First-principles data

| compound | symmetry | case | method | max. power factor/τ (T = 300 K) [×10¹⁰ W/(m K² s)] | max. power factor/τ (T = 600 K) [×10¹⁰ W/(m K² s)] | max. power factor/τ (T = 900 K) [×10¹⁰ W/(m K² s)] |
|---|---|---|---|---|---|---|
| triclinic RbAuS₂O₈ | No. 2 | p-type conduction | r²SCAN+SOC | 8.8 | 14 | 15 |